Q: What does r2SCAN+U give for orthorhombic AlMoO$_4$ (Cmmm)?
A: The lead of parallel spins over the best other order is -46 meV per magnetic atom.